Calculated properties

Task: estimate the PET-OMat-S (machine-learned potential) result for a neutral vacant thallium site in LiTl<sub>2</sub>TiCl<sub>6</sub> (R-3) (supercell size: 40 atoms, reference: pure elements).
Answer: defect formation enthalpy ΔH<sub>f</sub> 0.63 eV

Experimentally, MnAl (τ, P4/mmm) has an ordered moment of 1.94 μB (for Mn).
Q: What does HSE06 give for MnAl (Pm-3m)?
A: The DOS near E<sub>F</sub> (about ±0.4 eV) is 0.331 states/eV per atom, the degree of spin polarisation around E<sub>F</sub> is -55.67 % and the highest spin moment of any atom is 3.915 μB.